ωB97X-D3(BJ) run on gaseous MoCl5(NHtBu)⁻, doublet, in loosely held pieces, anion of: (tert-butylamido)pentachloromolybdenum finished: stockholder (Hirshfeld) charge on Mo = 0.58 e, minimum Hirshfeld atomic charge q(Cl) = -0.34 e, highest q_Hirshfeld among the Cl atoms = -0.19 e, Hirshfeld Nα − Nβ for the Mo atom = 0.88, minimum Hirshfeld spin population on any Cl atom = 0.00, highest chlorine atomic spin population (Hirshfeld) = 0.05
r²SCAN run on excess carbon atom in a-Ta4N5, in one cell, at the highest saddle of the easiest endless path, with nearby atoms N 1.50, Ta 2.02, Ta 2.06, Ta 2.37 Å away (remark: a learned potential made the glass) finished: Bader effective charge of C = -0.85 e, approximate V̄_C per atom = 5.6 Å3, maximum host-atom displacement d_max (found for nitrogen) = 0.85 Å
HSE06+D3(BJ)//r2SCAN+rVV10 run on single Bi adatom on monolayer h-BN, unreacted adsorbed state (remark: the same calculation in r2SCAN+rVV10 missed its lab check) finished: binding energy relative to the free atom (positive = bound) = 0.27 eV
r2SCAN on HSE06 geometries run on IGZO [P2/m, #10], point defect P_O, Ga and Zn ordered in rows, charge 0, spin 1/2, on the O site with 2 Ga and 2 Zn at a mean 2.03 Å, about Cs symmetry, nucleus: Zn with 4 O at 1.92 to 2.04 Å and 1 P at 2.42 Å, 2.42 Å from the atom with the most spin (remark: this charge is never the stable one; the isotropic part lacks core polarization) finished: isotropic part of the zinc-67 hyperfine coupling = 16.8 MHz, axial hyperfine parameter b(⁶⁷Zn) (where A∥ = a + 2b) = 8.08 MHz
r²SCAN run on wurtzite aluminum nitride [P63mc, #186], point defect N_Al, charge +2, atom: N with 4 N at 1.57 to 1.58 Å, part of the defect finished: QTAIM atomic charge of N in the ground state = 0.14 e, N Bader charge variation ΔQ with respect to the perfect lattice = 2.54 e
r2SCAN+rVV10//rev-vdW-DF2 run on SiF4 (solid), hypothetical molecular crystal built by substitution in the Ge analogue's structure, I-43m, 1 f.u. in the primitive cell (remark: the same calculation in rev-vdW-DF2 missed its lab check on differences between like compounds) finished: sublimation energy excluding zero-point and thermal contributions = 42.0 kJ mol⁻¹, Δ_subH at 298 K = 37.2 kJ mol⁻¹
transition-state theory on CCSD(T)//PBE0-D3(BJ) run on gas-phase reaction InH2(OEt) → InH3 + MeCHO (remark: not checked against measurements) finished: log10 k∞ (s⁻¹) at 200 °C = 0.4, log10 k∞ (s⁻¹) at 300 °C = 2.6, log10 k∞ (s⁻¹) at 400 °C = 4.2
r2SCAN+rVV10 run on w-Zn0.67Mg0.33O(0001) capacitor (Ir(111) electrodes, shorted, V = 0), monodomain ferroelectric 8 cation layers thick, fcc Ir strained to be commensurate with it, less abundant cation ordered into zigzag chains, sharp interfaces (remark: not checked against measurements; a band edge is near the Fermi level in r2SCAN+rVV10, so carriers may spill into the film) finished: out-of-plane electric field Ez inside the film (negative if antiparallel to P) = 5.1 MV/cm
rev-vdW-DF2 run on cyclo[C(CH2CH3)(SiCl3)CHCHCHCH] adsorbate on Ni-terminated Ni2Si(100) in the δ phase (setting with b < a < c) (remark: this method missed its lab check) finished: chemisorption or physisorption energy (negative if bound) = -2.03 eV, reaction energy of formation from gaseous CH4, SiH4, HCl and H2 = 2.62 eV
HSE06-D3//r2SCAN+rVV10 run on RuO4 on dimer-reconstructed diamond(100) (2×1) with a single H on each dimer atom, associative (non-dissociative) adsorption at 0.99 nm⁻² (remark: not checked against measurements; the gap nearly closes, so it's sensitive to the cell and method) finished: E_slab+ads − E_slab − E_ads,free = -0.35 eV
HSE run on anatase (titanium dioxide), point defect W_i (remark: a lower state may be missing; spin-orbit coupling matters here, and is left out; less sure for a partly filled d or f shell; a charge may not be stable; the host's gap is unsure; this method missed its lab check) finished: (4+/3+) defect level above the top of the valence band = 3.29 eV, (4+/3+) defect level below the bottom of the conduction band = 0.40 eV, (3+/2+) defect level above the top of the valence band = 3.40 eV, (3+/2+) defect level below the bottom of the conduction band = 0.28 eV
RPBE//rev-vdW-DF2 run on the reaction Al(iPr-amd)(C2H5)2* → Al(iPr-amd)(C2H5)* + C2H5* on Al/Ni-terminated NiAl(110), iPr-amd: N,N'-diisopropylacetamidinate (remark: the reactant is unbound in this method, so this means little) finished: forward activation barrier from the adsorbed reactant = 1.27 eV